First-principles data

Within PET-OMat-S (machine-learned potential), La<sub>2</sub>YScO<sub>6</sub> [P-6m2] (-3% [0001] uniaxial strain) is found to have an E<sub>strain</sub> of 16.60 meV atom⁻¹ and a longitudinal stress in uniaxial tension (+) or compression (−) of -8.991 GPa. CsY2TlTe4 [P-6m2] (+1.2% biaxial strain in the (0001) plane) was studied in hybrid DFT (HSE06), where its calculated band-gap energy equals 1.74 eV. InScBi [P4/nmm] was studied in DFT (r2SCAN), where its ΔH<sub>f</sub> equals -0.40 eV atom⁻¹. Within DFT (r2SCAN), LaIrSbO<sub>6</sub> [P312] (-4.5% biaxial strain in (0001), no Poisson relaxation) is found to have a DOS near E<sub>F</sub> (about ±0.2 eV) of 0.518 states/eV per atom, an electron spin polarization in an energy window around E<sub>F</sub> of -99.06 %, a highest spin magnetic moment among all atomic sites of 0.638 μ_B, an E<sub>strain</sub> of 78.33 meV atom⁻¹ and a mean in-plane stress (negative in compression) of -21.26 GPa. Pb<sub>2</sub>ZnO<sub>2</sub>Cl<sub>2</sub> [C2/m] was studied in r2SCAN+rVV10, where its mean distance between the lead site and the 3 closest atoms equals 2.352 angstrom. Within DFT-PBEsol, Na<sub>2</sub>ZnSiS<sub>4</sub> [Pc] (using the Ag<sub>2</sub>ZnSiS<sub>4</sub> cell parameters) is found to have an average electron effective mass of 0.31 m0. Within DFT-PBEsol, La2Ir5PtCd [Cm] (at 5 GPa) is found to have a V/N of 18.4 Å^3/atom. Nb4Mn4Ni4Tl3Ga [P-43m] (on the lattice of Nb4Mn4Ni4Al3Ga) was studied in MACE-MPA-0 (machine-learned potential), where its longitudinal wave speed c<sub>L</sub> in a polycrystal equals 5.405 km/s, its S-wave velocity of the polycrystalline material equals 2.649 km/s and its θ<sub>D</sub> from the mean sound velocity equals 371.3 K. YCuSnS3 [P2_1/m] (+1.5% biaxial strain in the (001) plane) was studied in hybrid DFT (HSE06), where its unit-cell parameter a equals 4.082 angstrom, its unit cell dimension b equals 10.40 angstrom, its cell parameter along the c axis equals 6.642 angstrom, its density ρ equals 4.513 g/cc, its mean nearest-neighbor separation equals 2.467 angstrom and its shortest center-to-vertex distance in the Sn coordination polyhedron equals 2.677 angstrom. Mg2Hg2ZnTe5 [I-4m2] (-1% biaxial strain in the (001) plane) was studied in DFT-PBEsol, where its hole effective mass (harmonic mean over directions) equals 0.162 m0, its E<sub>strain</sub> equals 0.881 meV atom⁻¹ and its mean in-plane stress (negative in compression) equals -0.425 GPa. B<sub>7</sub>As<sub>3</sub>Sb<sub>4</sub> [R3] ((0001) biaxial strain, ε = -1.2%) was studied in DFT (r2SCAN), where its hole effective mass (harmonic mean over directions) equals 0.222 m0, its E<sub>strain</sub> equals 4.713 meV atom⁻¹ and its mean in-plane stress (negative in compression) equals -3.931 GPa. MgPbS<sub>2</sub> [Pmc2<sub>1</sub>] was studied in SCAN, where its hole effective mass (harmonic mean over directions) equals 0.918 m0. Within DFT-PBEsol, Co4AgCu [Amm2] is found to have a longitudinal wave speed c<sub>L</sub> in a polycrystal of 5.338 km/s, a S-wave velocity of the polycrystalline material of 2.583 km/s and a θ<sub>D</sub> from the mean sound velocity of 381.1 K. VRe<sub>8</sub> [I4/mmm] was studied in DFT-PBEsol, where its lowest zone-center optical phonon frequency (negative if imaginary) equals -82.66 1/cm. In<sub>3</sub>GaTeSe<sub>3</sub> [R3m] (-2.4% [11-20] uniaxial strain, lateral dimensions fixed) was studied in HSE06+D3, where its calculated band-gap energy equals 0.85 eV. Within DD-r2SCANH, Pb<sub>3</sub>SeTe<sub>2</sub> [P-3m1] is found to have a calculated band-gap energy of 1.02 eV. MoW<sub>2</sub>C [Cmcm] was studied in DFT (r2SCAN), where its V/N equals 13.0 Å^3/atom. MoPd<sub>3</sub> [Pm-3m] was studied in DFT (r2SCAN), where its magnetic moment per atom equals 0.00 μB per atom. Fr<sub>3</sub>KBr<sub>4</sub> [Cmmm] (+1.5% [010] uniaxial strain) was studied in v2-sregTM (remark: doubtful), where its hole effective mass (harmonic mean over directions) equals 1.530 m0. B<sub>4</sub>NP<sub>2</sub>As [P3m1] (2.5 GPa) was studied in hybrid DFT (HSE06), where its calculated direct band gap equals 0.618 eV. BaNdV<sub>2</sub>O<sub>5</sub> [P4/mmm] was studied in DFT-PBEsol (remark: doubtful), where its DOS near E<sub>F</sub> (about ±0.2 eV) equals 1.123 states/eV per atom and its electron spin polarization in an energy window around E<sub>F</sub> equals 56.38 %. WSi2 [Pnma] (+1.6% biaxial strain in the (001) plane, other dimensions held) was studied in rev-vdW-DF2, where its DOS near E<sub>F</sub> (about ±0.4 eV) equals 0.106 states/eV per atom. Within HSE06+D3, CClN [I4mm] (at 3 GPa) is found to have a calculated direct band gap of 6.236 eV and a hole effective mass (harmonic mean over directions) of 1.197 m0. TaHf<sub>7</sub>N<sub>4</sub> [P3m1] was studied in r2SCAN+SOC, where its calculated band-gap energy equals 0.00 eV. Within r2SCAN+SOC, Y<sub>4</sub>SiPTeSe [P2/m] is found to have a DOS near E<sub>F</sub> (about ±0.4 eV) of 0.262 states/eV per atom. Within revTPSS, Ag<sub>2</sub>ZnSi<sub>2</sub> [C2/m] is found to have a DOS near E<sub>F</sub> (about ±0.2 eV) of 0.317 states/eV per atom. Within DFT (r2SCAN), MgAg<sub>5</sub> [C2/m] is found to have a density ρ of 8.971 g/cc, a mean nearest-neighbor separation of 2.893 angstrom, a unit-cell parameter a of 9.182 angstrom, a unit cell dimension b of 4.141 angstrom, a cell parameter along the c axis of 5.789 angstrom and a conventional-cell β of 108.6 °. Within hybrid DFT (HSE06), Cr<sub>2</sub>FeGaN [P4/mmm] ((001) biaxial strain, ε = +1.2%) is found to have a highest spin magnetic moment among all atomic sites of 2.582 μ_B. Ba<sub>2</sub>Cu<sub>2</sub>Cd<sub>2</sub>Te<sub>5</sub> [P1] (P1 configuration, 56% heteroatomic pairs) was studied in SevenNet-l3i5 (machine-learned potential), where its energy relative to the C2/m ordering equals 19.25 meV atom⁻¹. Within r2SCAN+D3(BJ), tellurium disulfide (TeS<sub>2</sub>) [P2<sub>1</sub>2<sub>1</sub>2<sub>1</sub>] is found to have a ΔH<sub>f</sub> of 0.09 eV atom⁻¹. PtZrSe3Te [Pm] was studied in rev-vdW-DF2, where its DOS near E<sub>F</sub> (about ±0.2 eV) equals 0.221 states/eV per atom. Nb<sub>2</sub>CoNiSi<sub>2</sub> [R-3m] was studied in PET-OMat-S (machine-learned potential) (remark: without LO-TO splitting), where its highest Γ-point phonon frequency equals 330 1/cm.